First-principles data

[DFT (r2SCAN)] amorphous InGaZnO_x (In/Ga/Zn molar ratio 1/3/6), O atom (bonded to 1 In, 1 Ga and 2 Zn; 3.76 Å from the defect) at interstitial H (charge -1; as a hydroxyl; nearest metals Ga at 2.3 Å, Zn at 2.4 Å, Zn at 2.7 Å, Zn at 2.8 Å and In at 3.0 Å) (remark: not checked against measurements; a learned potential made the glass; metals trap two of the electrons, and in HSE06 such forms are almost never as stable as charge +1; without the cell's charged background, about 0.2 eV higher per unit of positive charge; with the core hole its sign may differ): initial-state O 1s binding-energy shift (relative to its element's mean in the defect-free film) = 0.43 eV, initial-state O 1s binding-energy shift (relative to the same atom without the defect) = 0.11 eV
[r2SCAN+rVV10//rev-vdW-DF2] dissociation of adsorbed CH3N into adsorbed CH2N and H on Ru(10-15) (remark: not checked against measurements): reaction energy (each species adsorbed separately) = -0.40 eV